We ran r²SCAN with spin–orbit coupling on K2NaBP2 [C2/m] and found that its conductivity-to-relaxation-time ratio (undoped, most conductive direction, 900 K) is 2.8e-05 ×10¹⁸ per Ω m s, its undoped electrical conductivity over relaxation time along the second principal axis at 900 K is 1.5e-05 ×10¹⁸ per Ω m s and its smallest eigenvalue of the σ/τ tensor at zero doping and 900 K is 4.9e-06 ×10¹⁸ per Ω m s.
When Sr5As4 [Cmce] is calculated with r²SCAN with spin–orbit coupling (remark: The undoped crystal's own electrons and holes change the coefficient by 10 μV/K or more up to 10¹⁸ per cm³ at 600 K and up to 10¹⁹ at 900 K, and the second set's often at heavier doping and lower temperature too. Those values hang on the gap, and on giving electrons and holes the same relaxation time. r2SCAN usually makes a gap too narrow. HSE06 gives these bands a gap of 1.03 eV), the intrinsic conductivity per unit relaxation time (σ/τ) at room temperature is 1e-05 ×10¹⁸ per Ω m s.
We ran r²SCAN with spin–orbit coupling on lead sesquioxide (Pb2O3) [Cmcm] (remark: The undoped crystal's own electrons and holes change the coefficient by 10 μV/K or more up to 10¹⁸ per cm³ at 900 K, and the second set's often at heavier doping and lower temperature too. Those values hang on the gap, and on giving electrons and holes the same relaxation time. r2SCAN usually makes a gap too narrow. HSE06 gives these bands a gap of 1.86 eV) and found that its intrinsic electrical conductivity in the a direction divided by the relaxation time at 600 K is 3.8e-05 ×10¹⁸ per Ω m s and its intrinsic electrical conductivity in the b direction divided by the relaxation time at 600 K is 4.3e-05 ×10¹⁸ per Ω m s.
We ran HSE06 with spin–orbit coupling on strontium zirconium selenide (SrZrSe3) [Pnma] and found that its intrinsic conductivity per unit relaxation time (σ/τ) at room temperature is 1.7e-06 ×10¹⁸ per Ω m s.
When Sr2AgSbO6 [P21/c] is calculated with r²SCAN with spin–orbit coupling (remark: The undoped crystal's own electrons and holes change the coefficient by 10 μV/K or more up to 10¹⁸ per cm³ at 900 K, and the second set's often at heavier doping and lower temperature too. Those values hang on the gap, and on giving electrons and holes the same relaxation time. r2SCAN usually makes a gap too narrow), the smallest eigenvalue of the σ/τ tensor at zero doping and 900 K is 0.00042 ×10¹⁸ per Ω m s.
We ran r²SCAN with spin–orbit coupling on Cu2Ba2O5 [Pna2_1] (remark: The undoped crystal's own electrons and holes change the coefficient by 10 μV/K or more up to 10¹⁹ per cm³ at 900 K, and the second set's often at heavier doping and lower temperature too. Those values, of which some even have their sign reversed, hang on the gap, and on giving electrons and holes the same relaxation time. r2SCAN usually makes a gap too narrow; The holes are so heavy that they may hop rather than move in bands, which the calculation assumes) and found that its intrinsic electrical conductivity in the a direction divided by the relaxation time at 600 K is 7.4e-05 ×10¹⁸ per Ω m s and its intrinsic electrical conductivity in the b direction divided by the relaxation time at 600 K is 1.9e-05 ×10¹⁸ per Ω m s.
We ran r²SCAN with spin–orbit coupling on Ga2Zn2O5 [R3m] and found that its intrinsic conductivity per unit relaxation time (σ/τ) at T = 900 K is 0.00029 ×10¹⁸ per Ω m s.
We ran HSE06 with spin–orbit coupling on InCuY2S4 [Cmcm] and found that its intrinsic conductivity per unit relaxation time (σ/τ) at T = 600 K is 9.3e-06 ×10¹⁸ per Ω m s.
When AsTe [P-3m1] is calculated with r²SCAN with spin–orbit coupling (remark: The undoped crystal's own electrons and holes change the coefficient by 10 μV/K or more up to 10¹⁹ per cm³ at 300 K, up to 10²⁰ at 600 K and up to 10²⁰ at 900 K, and the second set's often at heavier doping and lower temperature too. Those values, of which some even have their sign reversed, hang on the overlap, and on giving electrons and holes the same relaxation time. r2SCAN can close a real gap), the σ_c/τ (undoped, 300 K) is 2.4 ×10¹⁸ per Ω m s, the σ_c/τ (undoped, 600 K) is 5.4 ×10¹⁸ per Ω m s and the σ_c/τ (undoped, 900 K) is 8.6 ×10¹⁸ per Ω m s.
We ran HSE06 with spin–orbit coupling on Hg2GeSiAs4 [I-4] and found that its intrinsic conductivity per unit relaxation time (σ/τ) at room temperature is 0.069 ×10¹⁸ per Ω m s, its intrinsic conductivity per unit relaxation time (σ/τ) at T = 600 K is 0.48 ×10¹⁸ per Ω m s and its intrinsic conductivity per unit relaxation time (σ/τ) at T = 900 K is 1.2 ×10¹⁸ per Ω m s.
We ran r²SCAN with spin–orbit coupling on BaTeS3 [Pnma] and found that its intrinsic conductivity per unit relaxation time (σ/τ) at T = 900 K is 2.3e-05 ×10¹⁸ per Ω m s.
When Mo2SeS3 [P3m1] is calculated with HSE06 with spin–orbit coupling, the σ_c/τ (undoped, 600 K) is 2.2e-05 ×10¹⁸ per Ω m s and the σ_c/τ (undoped, 900 K) is 0.0015 ×10¹⁸ per Ω m s.
When NbAu3Te4 [P-43m] is calculated with HSE06 with spin–orbit coupling, the intrinsic conductivity per unit relaxation time (σ/τ) at T = 900 K is 0.0023 ×10¹⁸ per Ω m s.
We ran HSE06 with spin–orbit coupling on NaZnAs [P4/nmm] and found that its intrinsic conductivity per unit relaxation time (σ/τ) at T = 600 K is 6.3e-05 ×10¹⁸ per Ω m s and its intrinsic conductivity per unit relaxation time (σ/τ) at T = 900 K is 0.0054 ×10¹⁸ per Ω m s.
When SnCd2SiAs4 [I-42m] is calculated with HSE06 with spin–orbit coupling, the intrinsic electrical conductivity in the a direction divided by the relaxation time at room temperature is 0.14 ×10¹⁸ per Ω m s, the intrinsic electrical conductivity in the a direction divided by the relaxation time at 600 K is 0.79 ×10¹⁸ per Ω m s, the intrinsic electrical conductivity in the a direction divided by the relaxation time at 900 K is 2.3 ×10¹⁸ per Ω m s, the σ_c/τ (undoped, 300 K) is 0.059 ×10¹⁸ per Ω m s, the σ_c/τ (undoped, 600 K) is 0.43 ×10¹⁸ per Ω m s and the σ_c/τ (undoped, 900 K) is 1.3 ×10¹⁸ per Ω m s.
When AgYSrTe2Se [Cmcm] is calculated with HSE06 with spin–orbit coupling, the intrinsic conductivity per unit relaxation time (σ/τ) at T = 600 K is 5.8e-06 ×10¹⁸ per Ω m s.
When YAsTe [Pnma] is calculated with HSE06 with spin–orbit coupling, the σ_c/τ (undoped, 300 K) is 41 ×10¹⁸ per Ω m s, the σ_c/τ (undoped, 600 K) is 44 ×10¹⁸ per Ω m s and the σ_c/τ (undoped, 900 K) is 50 ×10¹⁸ per Ω m s.
When SnBaS2 [P2_1/c] is calculated with r²SCAN with spin–orbit coupling, the intrinsic conductivity per unit relaxation time (σ/τ) at T = 900 K is 2.5e-05 ×10¹⁸ per Ω m s.
We ran HSE06 with spin–orbit coupling on Ga2InAg3Se6 [I-4] and found that its intrinsic electrical conductivity in the a direction divided by the relaxation time at 600 K is 2.7e-05 ×10¹⁸ per Ω m s and its σ_c/τ (undoped, 600 K) is 2.9e-05 ×10¹⁸ per Ω m s.
When ZnSrSb2 [Pnma] is calculated with r²SCAN with spin–orbit coupling (remark: The undoped crystal's own electrons and holes change the coefficient by 10 μV/K or more up to 10²⁰ per cm³ at 300 K, up to 10²⁰ at 600 K and up to 10²¹ at 900 K, and the second set's often at heavier doping and lower temperature too. Those values, of which some even have their sign reversed, hang on the overlap, and on giving electrons and holes the same relaxation time. r2SCAN can close a real gap), the σ_c/τ (undoped, 300 K) is 8.2 ×10¹⁸ per Ω m s, the σ_c/τ (undoped, 600 K) is 15 ×10¹⁸ per Ω m s and the σ_c/τ (undoped, 900 K) is 26 ×10¹⁸ per Ω m s.
We ran HSE06 with spin–orbit coupling on Ge4SiS6 [Cc] and found that its intrinsic conductivity per unit relaxation time (σ/τ) at T = 900 K is 1.3e-05 ×10¹⁸ per Ω m s.
When Ca3SrSi2 [Pmc2_1] is calculated with r²SCAN with spin–orbit coupling (remark: The undoped crystal's own electrons and holes change the coefficient by 10 μV/K or more up to 10¹⁸ per cm³ at 600 K and up to 10¹⁹ at 900 K, and the second set's often at heavier doping and lower temperature too. Those values, of which some even have their sign reversed, hang on the gap, and on giving electrons and holes the same relaxation time. r2SCAN usually makes a gap too narrow. HSE06 gives these bands a gap of 0.81 eV), the σ_c/τ (undoped, 300 K) is 7.7e-06 ×10¹⁸ per Ω m s.
When Fe3Mg4Yb4H22 [P-43m] is calculated with HSE06 with spin–orbit coupling (remark: The holes are so heavy that they may hop rather than move in bands, which the calculation assumes), the intrinsic conductivity per unit relaxation time (σ/τ) at T = 900 K is 0.015 ×10¹⁸ per Ω m s.
When ZnBa2SbP [P2_1/m] is calculated with r²SCAN with spin–orbit coupling (remark: The undoped crystal's own electrons and holes change the coefficient by 10 μV/K or more up to 10¹⁸ per cm³ at 600 K and up to 10¹⁹ at 900 K, and the second set's often at heavier doping and lower temperature too. Those values hang on the gap, and on giving electrons and holes the same relaxation time. r2SCAN usually makes a gap too narrow. HSE06 gives these bands a gap of 0.92 eV), the conductivity-to-relaxation-time ratio (undoped, most conductive direction, 300 K) is 3e-05 ×10¹⁸ per Ω m s and the undoped electrical conductivity over relaxation time along the second principal axis at room temperature is 8.3e-06 ×10¹⁸ per Ω m s.
When InBiBa2O6 [Fm-3m] is calculated with HSE06 with spin–orbit coupling, the intrinsic conductivity per unit relaxation time (σ/τ) at T = 600 K is 0.0020 ×10¹⁸ per Ω m s and the intrinsic conductivity per unit relaxation time (σ/τ) at T = 900 K is 0.066 ×10¹⁸ per Ω m s.
When Sb2SeS2 [C2/m] is calculated with HSE06 with spin–orbit coupling, the conductivity-to-relaxation-time ratio (undoped, most conductive direction, 600 K) is 2.1e-05 ×10¹⁸ per Ω m s, the undoped electrical conductivity over relaxation time along the second principal axis at 600 K is 1.6e-05 ×10¹⁸ per Ω m s and the smallest eigenvalue of the σ/τ tensor at zero doping and 600 K is 7.3e-06 ×10¹⁸ per Ω m s.
We ran r²SCAN with spin–orbit coupling on In2Zn4O7 [P6_3/mmc] (remark: The undoped crystal's own electrons and holes change the coefficient by 10 μV/K or more up to 10¹⁸ per cm³ at 900 K, and the second set's often at heavier doping and lower temperature too. Those values hang on the gap, and on giving electrons and holes the same relaxation time. r2SCAN usually makes a gap too narrow) and found that its intrinsic conductivity per unit relaxation time (σ/τ) at T = 600 K is 0.00018 ×10¹⁸ per Ω m s and its intrinsic conductivity per unit relaxation time (σ/τ) at T = 900 K is 0.012 ×10¹⁸ per Ω m s.
We ran HSE06 with spin–orbit coupling on 3R-calcium digermanide and found that its intrinsic electrical conductivity in the a direction divided by the relaxation time at 600 K is 53 ×10¹⁸ per Ω m s, its intrinsic electrical conductivity in the a direction divided by the relaxation time at 900 K is 54 ×10¹⁸ per Ω m s, its σ_c/τ (undoped, 300 K) is 110 ×10¹⁸ per Ω m s, its σ_c/τ (undoped, 600 K) is 110 ×10¹⁸ per Ω m s and its σ_c/τ (undoped, 900 K) is 110 ×10¹⁸ per Ω m s.
When Bi2TeI [R-3m] is calculated with HSE06 with spin–orbit coupling, the σ_c/τ (undoped, 300 K) is 1.2 ×10¹⁸ per Ω m s, the σ_c/τ (undoped, 600 K) is 1.4 ×10¹⁸ per Ω m s and the σ_c/τ (undoped, 900 K) is 1.8 ×10¹⁸ per Ω m s.
We ran HSE06 with spin–orbit coupling on MgSr2P2 [Cmc2_1] and found that its intrinsic conductivity per unit relaxation time (σ/τ) at T = 900 K is 2.9e-05 ×10¹⁸ per Ω m s.
When Nb2FePtSn2 [I-42d] is calculated with HSE06 with spin–orbit coupling, the intrinsic electrical conductivity in the a direction divided by the relaxation time at 600 K is 0.00049 ×10¹⁸ per Ω m s, the intrinsic electrical conductivity in the a direction divided by the relaxation time at 900 K is 0.026 ×10¹⁸ per Ω m s, the σ_c/τ (undoped, 600 K) is 0.00035 ×10¹⁸ per Ω m s and the σ_c/τ (undoped, 900 K) is 0.016 ×10¹⁸ per Ω m s.
When CuHg2BSe4 [I-4] is calculated with HSE06 with spin–orbit coupling, the intrinsic electrical conductivity in the a direction divided by the relaxation time at room temperature is 5.3e-06 ×10¹⁸ per Ω m s, the intrinsic electrical conductivity in the a direction divided by the relaxation time at 600 K is 0.0079 ×10¹⁸ per Ω m s, the intrinsic electrical conductivity in the a direction divided by the relaxation time at 900 K is 0.12 ×10¹⁸ per Ω m s, the σ_c/τ (undoped, 300 K) is 3.9e-06 ×10¹⁸ per Ω m s, the σ_c/τ (undoped, 600 K) is 0.0058 ×10¹⁸ per Ω m s and the σ_c/τ (undoped, 900 K) is 0.086 ×10¹⁸ per Ω m s.